Relaxed structures from a DFT study of the etch step *TiF + *O + HF(g) + HF(g) → *TiF-F + *O-H + HF(g) (HF splitting its H-F bond over TiF and O, with a second HF as the proton's relay) on fluorinated rutile TiO2(110), with 5.2 terminal F and 5.2 bridging F per nm²

They can include metastable forms and reference structures, such as a clean host or a free molecule. Learned potentials proposed many of the starting structures, and made any amorphous part.

A slab (F13H13O72Ti36), relaxed in r2SCAN+rVV10 with the first 54 atoms held:
134
Lattice="10.9719 0 0 3.3121 10.4601 0 0 0 27.5" pbc="T T F"
H 0.694 0.504 6
H 3.074 2.247 6
H 5.455 3.991 6
H 7.835 5.734 6
H 10.216 7.477 6
H 12.597 9.221 6
H 6.2 1.511 6.433
O 2.484 1.582 6.391
O 4.865 3.325 6.391
H 8.581 3.255 6.433
H 10.962 4.998 6.433
O 7.245 5.068 6.391
H 2.371 6.741 6.433
O 9.626 6.812 6.391
H 4.751 8.485 6.433
O 12.007 8.555 6.391
H 7.132 10.228 6.433
O 3.415 10.299 6.391
O 6.676 0.872 7.001
O 9.057 2.615 7.001
O 11.438 4.358 7.001
O 2.846 6.102 7.001
O 5.227 7.845 7.001
O 7.608 9.588 7.001
Ti 0 0 8.27
Ti 5.486 0 8.27
O 9.032 0.152 8.27
O 4.321 1.591 8.27
Ti 2.381 1.743 8.27
Ti 7.867 1.743 8.27
O 11.413 1.895 8.27
O 6.701 3.335 8.27
Ti 4.761 3.487 8.27
Ti 10.247 3.487 8.27
O 2.821 3.639 8.27
O 9.082 5.078 8.27
Ti 1.656 5.23 8.27
Ti 7.142 5.23 8.27
O 5.202 5.382 8.27
O 11.463 6.821 8.27
Ti 4.037 6.973 8.27
Ti 9.523 6.973 8.27
O 7.583 7.125 8.27
O 2.871 8.565 8.27
Ti 6.417 8.717 8.27
Ti 11.903 8.717 8.27
O 9.963 8.869 8.27
O 5.252 10.308 8.27
O 6.676 0.872 9.538
O 9.057 2.615 9.538
O 11.438 4.358 9.538
O 2.846 6.102 9.538
O 5.227 7.845 9.538
O 7.608 9.588 9.538
O 10.969 0.017 10.272
O 2.394 1.743 10.289
O 4.772 3.486 10.297
O 7.15 5.233 10.294
O 9.547 6.983 10.294
O 11.909 8.713 10.277
Ti 13.093 9.593 11.433
O 8.611 0.723 11.542
Ti 6.671 0.881 11.534
O 4.746 1.007 11.521
Ti 9.069 2.609 11.527
O 7.137 2.757 11.533
O 2.401 4.209 11.541
Ti 5.967 4.359 11.546
Ti 11.437 4.373 11.545
O 9.509 4.498 11.53
Ti 2.84 6.105 11.49
O 11.899 6.253 11.502
O 7.18 7.708 11.531
Ti 5.239 7.847 11.499
O 3.31 7.984 11.514
Ti 7.608 9.59 11.509
O 5.69 9.725 11.503
Ti 1.275 0.93 11.553
O 11.004 2.478 11.556
Ti 3.611 2.643 11.641
O 4.786 5.962 11.559
Ti 8.316 6.08 11.644
Ti 10.653 7.801 11.564
O 9.551 9.449 11.56
O 2.402 1.678 12.85
O 4.772 3.47 12.83
O 7.158 5.234 12.829
O 9.544 6.987 12.839
O 11.974 8.703 12.841
O 3.344 10.42 12.774
O 6.61 0.913 13.515
O 9.048 2.638 13.51
O 11.426 4.48 13.512
O 2.792 6.103 13.479
O 5.285 7.895 13.493
O 7.554 9.622 13.547
H 3.543 9.917 13.584
Ti 4.107 6.849 14.55
Ti 7.937 1.683 14.749
O 11.487 2.141 14.729
Ti 10.303 3.438 14.701
O 5.196 5.401 14.731
Ti 12.025 8.751 14.704
Ti 8.835 10.451 14.733
O 8.82 0.175 14.781
O 6.686 3.337 14.833
O 2.8 3.71 14.79
Ti 1.716 5.145 14.784
O 9.095 5.129 14.843
O 7.552 7.183 14.846
O 3.015 8.538 14.768
Ti 6.495 8.654 14.766
O 9.978 8.938 14.834
O 4.276 1.553 14.858
O 11.5 6.893 14.92
Ti 2.255 1.557 15.011
Ti 4.762 3.384 14.956
Ti 7.193 5.159 14.962
Ti 9.621 6.976 15.021
O 5.157 10.179 15.237
F 6.613 0.936 16.041
F 9.055 2.661 16.014
F 11.413 4.436 16.045
F 2.909 6.138 15.978
F 5.143 7.781 16.01
F 7.652 9.578 16.058
Ti 3.567 9.489 16.389
F 2.332 1.916 16.725
F 4.718 3.562 16.696
F 7.084 5.279 16.706
F 12.646 8.957 16.657
F 10.782 0.659 16.793
F 9.489 7.059 16.764
F 4.06 8.886 17.941
